Calculated properties

r2SCAN+rVV10 run on ferroelectric Pca2_1 ZrO2(001) film sandwiched between Ti-terminated TiN(111) electrodes under short-circuit conditions, 8 cation planes thick, rock-salt TiN strained to fit the film, abrupt single-domain model, polarization counted from cubic fluorite, with 1/2 O added and 1/2 H added for each outermost cation at its top interface, polarized toward the top interface, planes counted from the interface that the polarization points away from (remark: not checked against measurements) finished: g(E_F) for cation layer 7 = 0.027 per eV per cation, g(E_F) for cation layer 8 = 0.17 per eV per cation
r2SCAN+rVV10 run on short-circuited Ta(111)/wurtzite Al0.86B0.14N(0001)/Ta(111) capacitor, 8 cation planes thick, ordered alloy with zigzag chains of the rarer cation, bcc Ta strained to fit the film, single domain, planes counted from the interface that the polarization points away from (remark: not checked against measurements; an electrode reconstructed; an interface reacted) finished: g(E_F) for cation layer 7 = 0.0049 per eV per cation, g(E_F) for cation layer 8 = 0.029 per eV per cation
r2SCAN+rVV10 run on ferroelectric o-phase (Pca21) Hf0.5Zr0.5O2 (001) layer between two grounded W (110) contacts, 8 cation planes thick, ordered alloy, bcc W strained to fit the film, single domain, polarization counted from cubic fluorite, with Ga in place of all the outermost cations and 1/2 O removed for each outermost cation at its top interface, polarized away from the top interface, planes counted from the interface that the polarization points away from (remark: not checked against measurements; an interface reacted) finished: g(E_F) for cation layer 7 = 0.0093 per eV per cation, g(E_F) for cation layer 8 = 0.22 per eV per cation
r2SCAN+rVV10 run on short-circuited TiN(111)/Al0.67Sc0.33N(0001)/TiN(111) capacitor with a wurtzite film and Ti-terminated electrodes, 8 cation planes thick, ordered alloy with zigzag chains of the rarer cation, rock-salt TiN strained to fit the film, abrupt single-domain model, with Hf in place of all the outermost cations at its top interface, polarized toward the top interface, planes counted from the interface that the polarization points away from (remark: not checked against measurements; the electrode is strained by up to 5.6%) finished: g(E_F) for cation layer 7 = 0.015 per eV per cation, g(E_F) for cation layer 8 = 0.28 per eV per cation
r2SCAN+rVV10 run on tetragonal-phase (P4mm) PbTiO3(001) with SrO-terminated SrRuO3(001) top and bottom contacts shorted together, 17 cation planes thick, ending in TiO2, cubic perovskite SrRuO3 strained to fit the film, abrupt single-domain model, with Nb in place of all the outermost cations at its top interface, polarized away from the top interface, reached by spontaneous reversal from the opposite polarity, planes counted from the interface that the polarization points away from (remark: not checked against measurements) finished: g(E_F) for cation layer 7 = 0.0072 per eV per cation, g(E_F) for cation layer 8 = 0.00055 per eV per cation, g(E_F) for cation layer 9 = 0.053 per eV per cation, g(E_F) for cation layer 10 = 0.0017 per eV per cation, g(E_F) for cation layer 11 = 0.18 per eV per cation, g(E_F) for cation layer 12 = 0.0032 per eV per cation
r2SCAN+rVV10 run on short-circuited NiAl(001)/Ga0.67Sc0.33N(0001)/NiAl(001) capacitor with a wurtzite film and Al-terminated electrodes, 8 cation planes thick, ordered alloy with zigzag chains of the rarer cation, CsCl-type NiAl strained to fit the film, abrupt single-domain model, planes counted from the interface that the polarization points away from (remark: not checked against measurements) finished: g(E_F) for cation layer 7 = 0.0079 per eV per cation, g(E_F) for cation layer 8 = 0.039 per eV per cation
r2SCAN+rVV10 run on a shorted capacitor of wurtzite Zn0.67Mg0.33O (0001) between Ti-ended TiB2(0001) electrodes, 8 cation planes thick, ordered alloy with zigzag chains of the rarer cation, AlB2-type TiB2 strained to fit the film, single domain, planes counted from the interface that the polarization points away from (remark: not checked against measurements; the electrode is strained by up to 7.3%; an interface reacted) finished: g(E_F) for cation layer 7 = 0.034 per eV per cation, g(E_F) for cation layer 8 = 0.089 per eV per cation
r2SCAN+rVV10 run on a shorted capacitor of wurtzite Ga0.67Sc0.33N (0001) between Ti-ended TiB2(0001) electrodes, 8 cation planes thick, ordered alloy with zigzag chains of the rarer cation, AlB2-type TiB2 strained to fit the film, single domain, planes counted from the interface that the polarization points away from (remark: not checked against measurements; the electrode is strained by up to 5.3%; an interface reacted) finished: g(E_F) for cation layer 7 = 0.035 per eV per cation, g(E_F) for cation layer 8 = 0.069 per eV per cation
r2SCAN+rVV10 run on ferroelectric o-phase (Pca21) Hf0.5Zr0.5O2 (001) layer between two grounded Mo (110) contacts, 8 cation planes thick, ordered alloy, bcc Mo strained to fit the film, abrupt single-domain model, polarization counted from cubic fluorite, with Hf in place of all the outermost cations at its top interface, polarized toward the top interface, planes counted from the interface that the polarization points away from (remark: not checked against measurements) finished: g(E_F) for cation layer 7 = 0.0088 per eV per cation, g(E_F) for cation layer 8 = 0.16 per eV per cation
r2SCAN+rVV10 run on short-circuited Pt(111)/wurtzite AlN(0001)/Pt(111) capacitor, 8 cation planes thick, fcc Pt strained to fit the film, abrupt single-domain model, with 1/3 N added for each outermost cation at its top interface, polarized away from the top interface, planes counted from the interface that the polarization points away from (remark: not checked against measurements; an electrode reconstructed) finished: g(E_F) for cation layer 7 = 0.0037 per eV per cation, g(E_F) for cation layer 8 = 0.0064 per eV per cation